Computed values

Crystal & Space group & Case & Theory & Remark & Activation energy for W-vacancy-mediated diffusion at equilibrium under W-rich conditions, referenced to the most stable site [eV] & C-rich equilibrium activation enthalpy of diffusion via V_W, with its most stable site as the zero of energy [eV] \\
\hline
W2C & P-31m & dissolved Ga, rich limits set by the pure elements or spontaneous vacancies, ignoring other compounds & RPBE on r2SCAN geometries & the same calculation in r2SCAN missed its lab check & 3.78 & 3.73 \\
WC & P-6m2 & dissolved In, element-rich limits at μ$_{i}$ = μ$_{i}$(pure element) or where a vacancy formation energy reaches zero, other compounds neglected & RPBE on r2SCAN geometries & the same calculation in r2SCAN missed its lab check & 9.22 & 8.82 \\